Calculated properties

We ran DFT (LDA) on SrHfGe2O6 (F-43m) (on the lattice of SrHfPb2O6) (remark: doubtful) and found that its hole effective mass m<sub>h</sub>* harmonically averaged over directions is 1.435 m_e. We ran DFT (PBEsol) on AlB<sub>4</sub>N<sub>5</sub> (No. 119) ((100) plane strained biaxially by -1.5%, remaining dimensions unchanged) (remark: doubtful) and found that its hole effective mass m<sub>h</sub>* harmonically averaged over directions is 0.943 m_e. We ran DFT (LDA) on half-Heusler TiNiGe (uniaxially strained by +2.4% along [111], zero transverse strain) and found that its hole effective mass m<sub>h</sub>* harmonically averaged over directions is 0.870 m_e, its elastic strain energy is 6.684 meV per atom and its uniaxial stress (+ tensile, − compressive) is 7.062 GPa. We ran SOGGA on NaHg<sub>2</sub>GaS<sub>4</sub> (No. 121) and found that its hole effective mass m<sub>h</sub>* harmonically averaged over directions is 0.332 m_e. When NaZrPO<sub>5</sub> (No. 15) is calculated with GAM (remark: doubtful), the hole effective mass m<sub>h</sub>* harmonically averaged over directions is 0.906 m_e. We ran rVV10 on C<sub>4</sub>H<sub>9</sub>NO<sub>2</sub>Se (No. 2) and found that its hole effective mass m<sub>h</sub>* harmonically averaged over directions is 2.421 m_e. We ran LAK on SnC<sub>2</sub>N<sub>2</sub>O<sub>2</sub> (No. 2) and found that its hole effective mass m<sub>h</sub>* harmonically averaged over directions is 1.134 m_e. We ran DFT (r2SCAN) on Mg<sub>2</sub>Cd<sub>4</sub>Se<sub>2</sub>S<sub>3</sub>Te (No. 8) (+3.6% [100]/[010] shear strain) and found that its hole effective mass m<sub>h</sub>* harmonically averaged over directions is 0.459 m_e, its elastic strain energy is 2.131 meV per atom and its shearing stress (τ) is 0.696 GPa. We ran TASK on C10H8I2N2Ni (C2/c) (remark: doubtful) and found that its hole effective mass m<sub>h</sub>* harmonically averaged over directions is 5.766 m_e. When Ir2BiAsS2 (P21) is calculated with vdW-DF-C09, the hole effective mass m<sub>h</sub>* harmonically averaged over directions is 0.451 m_e. When Sr<sub>2</sub>MgTe<sub>3</sub> (No. 164) is calculated with DFT (PBEsol), the hole effective mass m<sub>h</sub>* harmonically averaged over directions is 0.304 m_e, the G<sub>VRH</sub> is 21.57 GPa, the Young's modulus E in the Hill approximation is 54.80 GPa, the elastic constant C<sub>11</sub> is 64.11 GPa and the elastic constant C<sub>12</sub> is 25.69 GPa. We ran DFT (PBEsol) on alpha-SrSiO3 (C2/c) (-1.2% uniaxial strain along [010]) (remark: doubtful) and found that its hole effective mass m<sub>h</sub>* harmonically averaged over directions is 3.667 m_e. When NiPt<sub>3</sub>O<sub>8</sub> (No. 164) is calculated with r²SCAN+rVV10, the hole effective mass m<sub>h</sub>* harmonically averaged over directions is 2.317 m_e. When spinel silicon nitride (uniaxially strained by +1.6% along [110], zero transverse strain) is calculated with GFN1-xTB (tight binding), the hole effective mass m<sub>h</sub>* harmonically averaged over directions is 0.923 m_e, the elastic strain energy is 3.538 meV per atom and the uniaxial stress (+ tensile, − compressive) is 7.728 GPa. We ran DFT (r2SCAN) on Y<sub>3</sub>AsS<sub>3</sub> (No. 8) (fixed In<sub>3</sub>AsS<sub>3</sub> cell) (remark: doubtful) and found that its hole effective mass m<sub>h</sub>* harmonically averaged over directions is 1.607 m_e. We ran r²SCAN+D3(BJ) on CsKLaBiSe<sub>4</sub> (No. 10) and found that its hole effective mass m<sub>h</sub>* harmonically averaged over directions is 0.783 m_e. We ran DFT (r2SCAN) on Sc2S2Te (Immm) and found that its hole effective mass m<sub>h</sub>* harmonically averaged over directions is 0.292 m_e. When C<sub>4</sub>H<sub>10</sub>N<sub>4</sub>S<sub>2</sub> (No. 2) (under an applied pressure of 4 GPa) is calculated with r²SCAN+D3(BJ)-ATM (remark: doubtful), the hole effective mass m<sub>h</sub>* harmonically averaged over directions is 1.947 m_e. When ScOF (Pmmn) is calculated with rev-vdW-DF2 (remark: doubtful), the hole effective mass m<sub>h</sub>* harmonically averaged over directions is 1.403 m_e. When NaAs<sub>3</sub>O<sub>4</sub>Br<sub>2</sub> (No. 38) is calculated with DFT (r2SCAN), the hole effective mass m<sub>h</sub>* harmonically averaged over directions is 0.991 m_e. We ran AM05 on Li2TlICl2 (I-42m) and found that its hole effective mass m<sub>h</sub>* harmonically averaged over directions is 1.190 m_e. We ran AM05 on MgHfPb<sub>2</sub>O<sub>6</sub> (No. 216) (remark: doubtful) and found that its hole effective mass m<sub>h</sub>* harmonically averaged over directions is 1.679 m_e. We ran WC on Cd<sub>2</sub>HgZnS<sub>4</sub> (No. 8) and found that its hole effective mass m<sub>h</sub>* harmonically averaged over directions is 0.303 m_e and its energy difference ΔE with respect to the Pm arrangement having 62% dissimilar-atom pairs is -4.479 meV per atom. When palmierite-type strontium orthovanadate ((0001) plane strained biaxially by +3%, remaining dimensions unchanged) is calculated with hybrid DFT (HSE06) (remark: doubtful), the hole effective mass m<sub>h</sub>* harmonically averaged over directions is 2.301 m_e. We ran DFT (PBEsol) on Hf<sub>4</sub>Pt<sub>4</sub>InGaSb<sub>2</sub> (No. 82) and found that its hole effective mass m<sub>h</sub>* harmonically averaged over directions is 0.424 m_e and its 50th-percentile optical transition energy is 3.211 eV. When Sc<sub>5</sub>GaN<sub>6</sub> (No. 12) (under biaxial strain of +3% in the (001) plane) is calculated with DFT (r2SCAN), the hole effective mass m<sub>h</sub>* harmonically averaged over directions is 0.417 m_e and the average in-plane normal stress (+ tensile, − compressive) is 13.44 GPa. When K<sub>2</sub>SrMnV<sub>2</sub>O<sub>8</sub> (No. 164) is calculated with DFT (PBEsol) (remark: doubtful), the hole effective mass m<sub>h</sub>* harmonically averaged over directions is 6.264 m_e. We ran DFT (PBEsol) on SrCaSnPbTe<sub>4</sub> (No. 10) (+3% uniaxial deformation along [010]) and found that its hole effective mass m<sub>h</sub>* harmonically averaged over directions is 0.270 m_e, its elastic strain energy is 3.904 meV per atom and its uniaxial stress (+ tensile, − compressive) is 1.263 GPa. We ran mBJ on K<sub>2</sub>HgSiTe<sub>4</sub> (No. 121) (+0.75% uniaxial deformation along [001]) and found that its hole effective mass m<sub>h</sub>* harmonically averaged over directions is 0.951 m_e. When MgZn<sub>5</sub>O<sub>6</sub> (No. 21) ((010) plane strained biaxially by +1.6%, remaining dimensions unchanged) is calculated with DFT (PBEsol), the hole effective mass m<sub>h</sub>* harmonically averaged over directions is 0.567 m_e, the elastic strain energy is 5.043 meV per atom and the average in-plane normal stress (+ tensile, − compressive) is 4.418 GPa. We ran DFT (r2SCAN) on lithium tantalate (LiTaO<sub>3</sub>) (No. 221) (remark: doubtful) and found that its hole effective mass m<sub>h</sub>* harmonically averaged over directions is 1.623 m_e. When NaAu<sub>3</sub>ZrTe<sub>4</sub> (No. 111) ((100) plane strained biaxially by -3.6%, remaining dimensions unchanged) is calculated with DFT (PBEsol) (remark: doubtful), the hole effective mass m<sub>h</sub>* harmonically averaged over directions is 0.504 m_e.